DFT results

compound & symmetry & system & theory & remark & result \\
\hline
Pd2ZnIn & Fm-3m, No. 225 & (110) surface, 6.7 Å film & r²SCAN+D3(BJ) & - & electronic density of states near the Fermi level (within about 0.2 eV) 0.382 states/eV per atom \\
Ge2SnTe4 & C2/m & - & MS1 & - & electronic density of states near the Fermi level (within about 0.2 eV) 0.400 states/eV per atom \\
LaN2 & C2/c, No. 15 & (010) surface, 6.1 Å film & r²SCAN+SOC & - & electronic density of states near the Fermi level (within about 0.2 eV) 0.465 states/eV per atom \\
ZrNiAuAl & P-3m1 & (10-10) surface, 7.4 Å film & WC & - & electronic density of states near the Fermi level (within about 0.2 eV) 0.713 states/eV per atom \\
Sc2GaSn3 & - & thin (001)-oriented layer, about 8 Å thick (on the ordered crystal's own axes) & DFT (r2SCAN) & doubtful & electronic density of states near the Fermi level (within about 0.2 eV) 0.666 states/eV per atom \\
Sc2RuPd & P4/mmm, No. 123 & (110) surface, 4.6 Å film & DFT (r2SCAN) & - & electronic density of states near the Fermi level (within about 0.2 eV) 0.484 states/eV per atom \\
LaAg2Al2 & I4/mmm & (100) surface, 4.5 Å film & DFT (r2SCAN) & - & electronic density of states near the Fermi level (within about 0.2 eV) 0.874 states/eV per atom \\
GdCd3 & P63/mmc & (0001) surface, 7.4 Å film & DFT (PBEsol) & doubtful & electronic density of states near the Fermi level (within about 0.2 eV) 1.184 states/eV per atom \\
ScRu2Bi & Fm-3m, No. 225 & (110) surface, 6.8 Å film & DFT (r2SCAN) & - & electronic density of states near the Fermi level (within about 0.2 eV) 0.844 states/eV per atom \\
LaBi2Sb2 & Cmcm & - & DFT (LDA) & - & electronic density of states near the Fermi level (within about 0.2 eV) 0.464 states/eV per atom \\
La3Rh2AgIn3 & P-62m, No. 189 & (10-10) surface, 13.1 Å film & hybrid DFT (HSE06) & - & electronic density of states near the Fermi level (within about 0.2 eV) 0.478 states/eV per atom \\
MnCo4Ni4 & I4/mmm & (100) surface, 7.4 Å film & hybrid DFT (HSE06) & - & electronic density of states near the Fermi level (within about 0.2 eV) 0.221 states/eV per atom; spin polarisation near the Fermi level -0.45 %; maximum atom-resolved spin moment 3.842 Bohr magnetons \\
BaAgF6 & R-3m, No. 166 & - & BLYP & - & electronic density of states near the Fermi level (within about 0.2 eV) 0.690 states/eV per atom; G_VRH 12.62 GPa; isotropic Young's modulus in the Voigt–Reuss–Hill (VRH) scheme 34.78 GPa; single-crystal elastic constant C11 60.83 GPa; single-crystal elastic constant C12 40.06 GPa; single-crystal elastic constant C13 30.34 GPa \\
RuCo2Ag & P3m1, No. 156 & - & DFT (r2SCAN) & - & electronic density of states near the Fermi level (within about 0.2 eV) 0.764 states/eV per atom; avg. Fermi velocity vF 3.590 10⁵ m/s; spin polarisation near the Fermi level -26.73 %; maximum atom-resolved spin moment 1.995 Bohr magnetons \\
Lu3Ru2Ge3 & Cmcm, No. 63 & (010) surface, 10.5 Å film & DFT (r2SCAN) & - & electronic density of states near the Fermi level (within about 0.2 eV) 0.465 states/eV per atom \\
Co2CuSn4 & R-3m, No. 166 & - & DFT (r2SCAN) & - & electronic density of states near the Fermi level (within about 0.2 eV) 0.514 states/eV per atom \\
HfZr2NbN4 & R3m, No. 160 & (11-20) surface, 6.4 Å film & HSE03 & - & electronic density of states near the Fermi level (within about 0.2 eV) 0.414 states/eV per atom \\
CaTl3 & Pm-3m & (111) surface, 16.5 Å film & hybrid DFT (HSE06) & doubtful & electronic density of states near the Fermi level (within about 0.2 eV) 0.543 states/eV per atom \\
BaSr2RhO5 & Immm, No. 71 & (010) surface, 11.9 Å film & r²SCAN+D3(BJ)-ATM & - & electronic density of states near the Fermi level (within about 0.2 eV) 0.184 states/eV per atom; spin polarisation near the Fermi level -87.20 %; maximum atom-resolved spin moment 0.769 Bohr magnetons \\
ZrTiTe3 & P21/m & (010) surface, 5.7 Å film & r²SCAN+D3(BJ)-ATM & - & electronic density of states near the Fermi level (within about 0.2 eV) 0.447 states/eV per atom \\
Y2ZnSn & P2_1/m, No. 11 & (001) surface, 7.9 Å film & r²SCAN+rVV10 & - & electronic density of states near the Fermi level (within about 0.2 eV) 1.175 states/eV per atom \\
ZrNi2Si & P6_3/mmc, No. 194 & (10-10) surface, 3.4 Å film & r²SCAN+rVV10 & - & electronic density of states near the Fermi level (within about 0.2 eV) 0.702 states/eV per atom \\
MgRh2Zn2 & P4/mbm, No. 127 & (100) surface, 13.8 Å film & r²SCAN+SOC & - & electronic density of states near the Fermi level (within about 0.2 eV) 0.406 states/eV per atom \\
YCo2Zn & R3m, No. 160 & (11-20) surface, 4.0 Å film & hybrid DFT (HSE06) & - & electronic density of states near the Fermi level (within about 0.2 eV) 0.247 states/eV per atom; spin polarisation near the Fermi level 45.61 %; maximum atom-resolved spin moment 1.959 Bohr magnetons \\
Ca2Rh6B & Fm-3m, No. 225 & (111) surface, 18.7 Å film & hybrid DFT (HSE06) & - & electronic density of states near the Fermi level (within about 0.2 eV) 0.521 states/eV per atom \\
MgLa2VO6 & R-3, No. 148 & - & DFT (PBEsol) & - & electronic density of states near the Fermi level (within about 0.2 eV) 0.457 states/eV per atom; spin polarisation near the Fermi level 100 %; maximum atom-resolved spin moment 0.789 Bohr magnetons \\
Nb5Ir4Pd & P4/mmm, No. 123 & - & hybrid DFT (HSE06) & - & electronic density of states near the Fermi level (within about 0.2 eV) 0.655 states/eV per atom \\
Y3Ag8 & - & (001) film, about 11 Å thick ({210} on the underlying cubic axes), with Au for the outermost Ag & DFT (PBEsol) & - & electronic density of states near the Fermi level (within about 0.2 eV) 0.607 states/eV per atom \\
CrIrNi & P21/m & (010) surface, 4.2 Å film & DFT (PBEsol) & - & electronic density of states near the Fermi level (within about 0.2 eV) 1.208 states/eV per atom \\
Ti2N & P-31m & (10-11) surface, 9.7 Å film & DFT (PBEsol) & - & electronic density of states near the Fermi level (within about 0.2 eV) 0.936 states/eV per atom \\
Zr4ZnSb & P4/mcc & (101) surface, 4.3 Å film & DFT (r2SCAN) & - & electronic density of states near the Fermi level (within about 0.2 eV) 1.079 states/eV per atom \\
VHfTaC3 & I4mm, No. 107 & - & HSE03 & - & electronic density of states near the Fermi level (within about 0.2 eV) 0.412 states/eV per atom \\